LAK ΔSCF on r2SCAN geometries run on amorphous oxide with a metal composition of In:Ga:Zn = 1:1:2, Ga atom (with a share of the trapped electrons; neighbours O at 1.87, 1.93 and 1.93 Å; nearest metal Zn at 2.58 Å; 1.62 Å from the defect) at an O vacancy (charge 0; the missing O was bonded to 1 Ga and 2 Zn; nearest metals Zn at 1.6 Å, Ga at 1.6 Å, Zn at 2.1 Å, Zn at 3.3 Å and Ga at 3.3 Å) (remark: not checked against measurements; a learned potential made the glass; includes a lasting rearrangement of the glass) finished: core-level Ga 2p binding-energy shift (relative to its element's mean in the defect-free film) = -0.52 eV
ωB97M-V/SMD//B3LYP-D4 run on aqueous-phase Ge–Ge cleavage reaction of GeH2(GeH3)-GeH3 (a cluster model for Ge) with F⁻, etchant 1 mol dm⁻³, 1 additional explicit solvent water, direct route with no adduct (remark: this method missed its lab check; with so few waters the barrier may be far off; ωB97M-V's barriers for Ge and SiGe are far above those from measured etch rates) finished: Gibbs energy barrier at 25 °C (largest rise from the reactants or any minimum reached first) = 123.1 kJ/mol, log10 of the Eyring rate per bond in s⁻¹ (25 °C, 1 mol/L of etchant) = -8.8, log10 of the second-order Eyring rate constant per bond in L mol⁻¹ s⁻¹ (25 °C, dilute limit) = -8.8
PBEsol run on cluster of 4 Nb atoms on the clean β-Mo2N(001) surface, lowest total energy among the structures sampled, no cluster-surface reaction (remark: the same calculation in r2SCAN+rVV10 missed its lab check) finished: binding energy per atom against isolated adatoms (positive if bound) = 0.71 eV, energy per atom relative to the bulk metal = 0.90 eV
HSE06 ΔSCF on r2SCAN geometries run on In-Ga-O in the amorphous phase (In:Ga at. ratio 1:1), Ga atom (neighbours O at 1.85, 1.86, 1.94 and 2.05 Å; H at 1.80 Å; nearest metal Ga at 2.91 Å; 1.6 Å from the defect) at an O vacancy holding one H (charge +1; as H on metal; the missing O was bonded to 1 In and 2 Ga; nearest metals Ga at 1.6 Å, In at 2.1 Å, Ga at 2.1 Å, In at 3.5 Å and Ga at 3.7 Å) (remark: not checked against measurements; a learned potential made the glass; without the cell's charged background, about 0.2 eV higher per unit of positive charge) finished: core-level Ga 2p binding-energy shift (relative to its element's mean in the defect-free film) = 0.45 eV
optB86b-vdW run on 2D heterojunction of monolayer ZrSe2 and polar α-In2Se3-structured monolayer Al2Se3, (1×1) on (1×1), polar sheet strained to be commensurate, its out-of-plane polarisation away from the ZrSe2 stacked on its six-fold coordinated side (remark: not checked against measurements) finished: valence band maximum relative to the vacuum above = -5.724 eV, conduction band minimum relative to the vacuum above = -5.338 eV
ωB97X-D3(BJ) run on exit-channel complex of the gas-phase RuH(O)F3 + SiH4 → RuH2(O)F2 + SiH3F ligand exchange, S = 0 (remark: a species has a lower, rearranged form) finished: entropy at 298 K and 1 bar relative to the separated reactants = -116.1 J/(mol K)
r2SCAN-D4//ωB97X-D3(BJ) run on the product complex of the gas-phase ligand exchange WO2(CH3)Cl + Al(CH3)3 → WO2(CH3)2 + Al(CH3)2Cl, singlet (remark: not checked against measurements) finished: enthalpy at 298 K relative to the separated reactants = -169.0 kJ/mol
RPBE on r2SCAN+rVV10 geometries run on one Zr atom on free-standing pristine monolayer 1T-PtS2 (remark: the same calculation in r2SCAN+rVV10 missed its lab check; at its deepest site the atom has taken the place of one Pt, which it pushed off) finished: binding energy (at its deepest site, against the free atom, positive if bound) = 7.15 eV
r2SCAN on r2SCAN+rVV10 geometries run on bare Cu(111), surface Cu atom (bonded to 9 Cu, and to 2 Co of the adsorbate; level with the adsorbate-free surface's top heavy atom) beside intact adsorbed Co2(CO)8, coverage 1.14 per nm² (remark: at best metastable, as a reacted form is lower) finished: Bader charge of Cu (ground state) = -0.06 e, Bader charge of Cu (with the core hole, counting its charge) = 0.46 e
ωB97X-D3(BJ) run on gas-phase reaction Rh(EtCp)(CO)2 + CH3 ⟶ Rh(cyclo[C(CH2CH2)CHCHCHCH])(CO)2 + CH4, an abstraction finished: reaction entropy at 298 K and 1 bar = 0.6 J/(mol K), zero-point contribution to the reaction enthalpy = -0.2 kJ/mol
PBEsol run on Q³ α-cristobalite SiO2(101) surface (4.9 SiOH nm⁻²), band of the umbrella of CH3 bonded to N (one mode per cell) at the reacting site after the step O-HfCl3* + MeNH2 → O-HfCl2(NHMe)* + HCl (earlier: HfCl4 binds at O-H and loses Cl as HCl), computational cell 1.6 nm² in area (remark: not checked against measurements; another conformer than in r2SCAN+rVV10; the product may have lower forms; rough, from few k-points) finished: infrared intensity (per cell, summed over both in-plane directions) = 2.5 km/mol
r2SCAN on HSE06 geometries run on BN [F-43m], vacancy of N next to interstitial H, charge +1, spin 1/2, about C3v symmetry, nucleus: N with 4 B at 1.49 to 1.58 Å, 2.98 Å from the atom with the most spin, mean of 3 alike finished: quadrupole coupling eQVzz/h of ¹⁴N = -0.34 MHz, net spin on the atom (in its Voronoi cell) = 0.020 electrons
r2SCAN+rVV10//rev-vdW-DF2 run on reaction Cu(hfac)2* → Cu(hfac)* + hfac* on Al-terminated θ-CuAl2(001) precovered with 10.9 H per nm², 1.83 nm² cell, hfac: hexafluoroacetylacetonate (remark: the same calculation in rev-vdW-DF2 missed its lab check on clean surfaces' barriers; the saddle has no imaginary mode on a rigid slab; the surface itself rearranges; the layer rearranges into a higher form than its reference, and a lower one may exist) finished: energy of the transition state relative to the gas-phase reactant = -4.88 eV, energy of the transition state less that on the clean surface, both relative to the gas = 1.09 eV
DD-r2SCAN run on rutile TiO2, Os_Ti, total magnetic moment 2 μB for q = +2 and 3 μB for q = +1 (remark: depends on the cell's size) finished: transition level above valence band (+2/+1) = 1.28 eV, transition level below conduction band (+2/+1) = 2.19 eV
HSE06 run on Mg on Hf's site near the interface of amorphous HfO2 on amorphous InGaZn4O7, 0.7 Å into the amorphous HfO2 from interface 1, at a site bonded to 5 O (remark: one site in one model; this method missed its lab check) finished: isotropic O-17 hyperfine coupling of the atom with the most spin (charge state -1) = -38.5 MHz
TASK on r2SCAN+rVV10 geometries run on 2H-MoS2 (space group P63/mmc) with Si replacing 2.08% of the S atoms (7.7×10²⁰ cm⁻³), layered bulk, neutral dopants in a periodic supercell, undoped r2SCAN+rVV10 lattice parameters, without SOC (remark: not checked against measurements; the valence band edge is ill-defined) finished: calculated mean energy of the impurity band in the gap (above the valence band edge) = 0.26 eV, calculated bottom of the impurity band in the gap (above the valence band edge) = 0.19 eV, calculated top of the impurity band in the gap (above the valence band edge) = 0.43 eV, filling of the impurity band in the gap = 0.0 %, share on Si of the impurity band in the gap = 22 %, share on Si's neighbors of the impurity band in the gap = 23 %
rev-vdW-DF2 run on the reaction SiH2C(CH3)(NCH3)2* → SiHC(CH3)(NCH3)2* + H* on Ni/Si-terminated NiSi(010) (axes b < a < c) (remark: not checked against measurements) finished: reaction energy (each species adsorbed separately) = -0.03 eV
ωB97X-D3(BJ) run on gas-phase protolysis TaH2(CH3O)Cp2 + CH3OH → TaH(CH3O)2Cp2 + H2 finished: Ta-O distance (new bond in the first product) = 1.99 Å, Ta-O Mayer bond order (new bond in the first product) = 0.96, Hirshfeld charge on the Ta in the first product = 0.55 e, H-H distance (new bond in the second product) = 0.76 Å, H-H Mayer bond order (new bond in the second product) = 1.00
r2SCAN+rVV10 with HSE06 band edges run on 2H-MoSe2 [P63/mmc], Cd on Mo's site (remark: a charge may not be stable) finished: transition level above valence band (+1/0) = 0.14 eV, transition level below conduction band (+1/0) = 1.25 eV, transition level above valence band (0/-1) = 0.30 eV, transition level below conduction band (0/-1) = 1.09 eV
PBEsol ΔSCF on r2SCAN geometries run on monoclinic Ga2O3, Mg_Ga–Al_Ga, charge -1, on the Ga site with 6 O at 1.94 to 2.08 Å, atom: Al with 6 O at 1.83 to 2.04 Å, part of the defect (remark: such values missed their lab check, which had only other elements) finished: core-level Al 2p binding-energy shift (relative to Al on Ga's site at charge 0) = -0.50 eV
LC-ωPBE-D3(BJ)/SMD//B3LYP-D4 run on cleavage of the Ti–O bond by H2O2 (O–O bond retained) in water for the Ti(OH)2F-OTi(OH)3 cluster model of TiO2, 3 added explicit waters, c(etchant) = 1 mol/L, via initial addition of the new group to the metal (remark: this method missed its lab check; includes the metal's uptake of water; the metal may hold too few waters; forms with a further bridge, which can be much lower, were left out) finished: Gibbs energy of the reactant complex relative to the separated reactants (25 °C) = -3.4 kJ/mol, Gibbs energy of the first transition state relative to the separated reactants (Ti-O forms and H transfer, 25 °C) = 11.6 kJ/mol, Gibbs energy of the first intermediate relative to the separated reactants (with the bond whole and a new group other than water on the metal, 25 °C) = -22.6 kJ/mol, Gibbs energy of the second transition state relative to the separated reactants (H transfer, 25 °C) = -22.1 kJ/mol, Gibbs energy of the second intermediate relative to the separated reactants (with the bond whole and a new group other than water on the metal, 25 °C) = -45.3 kJ/mol, Gibbs energy of the third transition state relative to the separated reactants (H transfer, 25 °C) = -8.5 kJ/mol
PBEsol (partly with r2SCAN force constants) + T-matrix run on AlSb [F-43m], O on Sb's site, charge -1, O relaxed off the site (remark: not checked against measurements; the defect's scattering is probably a little low; a charged defect's resonance can depend on the cell's size) finished: lowest resonant phonon-scattering frequency (sharp or broad, from the scattering phase shifts) = 2.9 THz
HSE06 ΔSCF on r2SCAN+rVV10 geometries run on bare monoclinic HfO2(001), C atom (bonded to H and 2 C, and to Hf of the surface; one of 2 alike) of intact adsorbed Ru(EtCp)2, coverage 0.95 per nm² (remark: not checked against measurements; the surface is metastable, as it has a lower form; partly dissociated, with a bond stretched by over 18%; a bond of the surface opens) finished: core-level C 1s binding-energy shift (relative to C bonded to H, 2 C and Ru in gaseous Ru(EtCp)2, a mean over 2 such atoms) = -0.01 eV
harmonic transition-state theory on RPBE//rev-vdW-DF2 run on RhH(CO)4* dissociation to Rh(CO)4* + H* on H/Rh(111) with an initial coverage of 9.9 H atoms/nm², slab area 1.01 × 10⁻¹⁴ cm² per cell (remark: may be too fast, as any rise to the separated fragments isn't counted) finished: log10 of the reaction probability per collision from the gas (300 °C, if the layer doesn't block it) = 0.0
HSE06 run on 3C-SiC [F-43m], Mg_Si, 3C polytype, charge 0, spin 1, about C3v symmetry, nucleus: C with 3 Si at 1.84 to 1.86 Å and 1 Mg at 2.14 Å, with the most spin, mean of 3 alike finished: principal ¹³C hyperfine value (smallest in size) = 0.11 MHz, principal ¹³C hyperfine value (middle in size) = -1.31 MHz, principal ¹³C hyperfine value (largest in size) = 60.8 MHz, core-polarization part of the isotropic ¹³C hyperfine coupling = -24.2 MHz
PBE0-D3(BJ)//ωB97X-D3(BJ) run on gas-phase dissociative electron attachment e⁻ + AsH(NEt2)2 → As(NEt2)2 + H⁻ (remark: not checked against measurements) finished: thermochemical threshold energy at 0 K = 2.13 eV
transition-state theory on HSE06-D3(BJ)//r2SCAN+rVV10 run on fluorinated α-Al2O3 (0001) surface with an F coverage of 10.2 nm⁻², ligand transfer F* + AlCl2(CH3) → Cl* + AlFCl(CH3), which hands Cl to a top Al atom (originally bonded to 2 O and 2 F), periodic surface cell, 1.37 nm² in area (remark: r2SCAN+rVV10 missed its lab check on barriers; a higher saddle may lie on the way; a lower path may exist; the products lie above the transition state; the starting site has a lower form) finished: log10 of the rate constant of crossing the barrier in s⁻¹ (from the adsorbed state, 150 °C) = 4.6, log10 of the rate constant of crossing the barrier in s⁻¹ (from the adsorbed state, 250 °C) = 6.2, log10 of the rate constant of crossing the barrier in s⁻¹ (from the adsorbed state, 350 °C) = 7.2
rev-vdW-DF2 run on bare Al(111), ordered monolayer of the thiol C6H6S (R-SH → RS* + ½ H2, R = phenyl), 3.63 molecules per nm², 1 per cell (remark: this kind of calculation missed its lab check; such tilts were far too large) finished: tilt of the tails from the surface normal = 42 degrees
PBEsol run on polar o-phase HfO2 (Pca2_1) doped with Sr on 3.12% of cation sites, with 1.56% of the O sites vacant for charge compensation and a further 3.12% vacant uncompensated, fully relaxed at zero stress, one Hf31SrO61 special quasirandom structure, uniform switching path that exchanges the polar and spacer layers (remark: not checked against measurements) finished: switching barrier = 70.6 meV per formula unit, energy of the reversed state relative to the start, with the dopants left in place = 33.4 meV per formula unit, spontaneous polarization (half the charge switched along c) = 48.7 μC/cm²
LAK on r2SCAN geometries run on In-Ga-O in the amorphous phase (In:Ga at. ratio 3:1), Ga atom (bonded to 4 O; 3.99 Å from the defect) at an O vacancy (charge 0; the missing O was bonded to 2 In and 2 Ga; nearest metals Ga at 1.7 Å, In at 2.3 Å, Ga at 2.4 Å, In at 2.5 Å and Ga at 3.5 Å) (remark: such values missed their lab check; a learned potential made the glass; the structure isn't a minimum in HSE06; it may ionize in a larger cell) finished: quadrupole coupling C_Q of ⁷¹Ga = -10.4 MHz
CCSD(T) with measured sublimation enthalpies run on reaction WCl5(g) + 5 HI(g) → W(s) + 5/2 I2(g) + 5 HCl(g) finished: reaction enthalpy at 298 K = 0.39 eV
PBEsol on r2SCAN geometries run on Ru2Al3 [I4/mmm], Rh on Al's site, the lowest of the inequivalent sites (remark: not checked against measurements) finished: solution energy (against bulk Rh and bulk Al) = 1.75 eV